Calculated properties

## gas-phase protolysis Cu(dmap)2 + HCOOH → Cu(HCOO)(dmap) + Hdmap, Hdmap: 1-dimethylamino-2-propanol, dmap: 1-dimethylamino-2-propoxide
collision-limit rate theory on ωB97M-V//ωB97X-D3(BJ) results
remark: this method missed its lab check on rates; no saddle was found, and the real rate may be far lower
log10 of an upper bound on the fraction of collisions that lead to reaction at 100 °C in the high-pressure limit: -0.1
log10 of an upper bound on the fraction of collisions that lead to reaction at 200 °C in the high-pressure limit: -0.1

## ZrO2 (polar orthorhombic Pca2₁) doped with Na on 6.25% of the cation sublattice and charge-balanced by vacancies on 4.69% of O sites, stress-free, one quasi-random Zr30Na2O61 cell
PBEsol results
mean static relative permittivity at constant strain: 26.3
static dielectric constant along the long a axis at fixed strain: 23.0
ε_b at fixed strain (static): 26.8
clamped static relative permittivity along the polar axis c: 29.3

## clean (10-10)-oriented AlN surface, C atom (in C12H10Co2O6; bonded to O, C and 2 Co) of reacted dicobalt hexacarbonyl tert-butylacetylene (rearranged), coverage 0.59 per nm²
r2SCAN on r2SCAN+rVV10 geometries results
remark: other products may be lower; less sure, as electrons probably drifted into a level that the hole pulls down
final-state Bader charge of C, including the core-hole charge: -0.44 e
change in adsorbate Bader electron population from the ground state to the core-hole state (overestimates electron transfer): 0.33

## aqueous Si(SiH3)3–F + H2O reaction (Si–F cleavage, cluster model of Si following a halogen etch), 6 further explicit waters, in pure water, associative path
PBE0-D3(BJ)/SMD//B3LYP-D4 results
remark: this method missed its lab check; no saddle was found, so a constrained structure stands in for it
Gibbs free energy of TS2 (Si–F bond cleavage) relative to the separated reactants at 25 °C: 54.0 kJ/mol

## amorphous Ga-Zn oxide (Ga:Zn = 5:1), Zn atom (bonded to 4 O; 3.95 Å from the defect) at interstitial H (charge -1; as a hydroxyl; nearest metals Ga at 2.5 Å, Ga at 2.5 Å, Ga at 2.5 Å, Zn at 2.6 Å and Ga at 3.2 Å)
r2SCAN results
remark: such values missed their lab check; a learned potential made the glass; metals trap two of the electrons
QCC C_Q for Zn-67: -17.1 MHz
electric-field-gradient (EFG) asymmetry η: 0.85

## monoclinic HfO2 (P2_1/c), Sc substituting for Hf next to W substituting for Hf, charge +2, spin 1/2, about C1 symmetry, nucleus: O with 3 Hf at 2.04 to 2.18 Å, 2.74 Å from the atom with the most spin
r2SCAN on HSE06 geometries results
remark: the sign means little, as η is near 1
¹⁷O quadrupole coupling constant: -1.55 MHz

## BN (F-43m), recoiling B atom, bonded to 4 N, 184-atom cell at 0 K, kicked along [0.34 0.92 -1], 49° from pointing at a bonded neighbour, on a line that passes 0.6 Å from the B atom 2.5 Å ahead
r2SCAN molecular dynamics results
maximum excursion d_max of the primary knock-on atom (PKA) following a recoil of 11.9 eV: 1.31 Å
maximum excursion d_max of the primary knock-on atom (PKA) following a recoil of 14.3 eV: 1.51 Å
maximum excursion d_max of the primary knock-on atom (PKA) following a recoil of 17.2 eV: 1.76 Å
maximum excursion d_max of the primary knock-on atom (PKA) following a recoil of 20.6 eV: 2.18 Å
maximum excursion d_max of the primary knock-on atom (PKA) following a recoil of 22.6 eV: 2.57 Å
maximum excursion d_max of the primary knock-on atom (PKA) following a recoil of 24.8 eV: 3.14 Å

## solid In(C13H25N2)(Me)2 (C13H25N2 has SMILES CC(=CC(C)=NC(C)(C)C)[N-]C(C)(C)C), molecular crystal, space group Fdd2, 2 formula units per primitive cell, hypothetical packing copied from the Al analogue
r2SCAN-D4//rev-vdW-DF2 results
remark: the same calculation in rev-vdW-DF2 missed its lab check on differences between like compounds; the real compound may be bridged, and far less volatile
electronic energy change on sublimation (no vibrational terms): 102.6 kJ/mol
ΔH_subl at 298 K (est., static energy less 2RT): 97.6 kJ/mol
D4 term of the sublimation energy excluding zero-point and thermal effects: 67.8 kJ/mol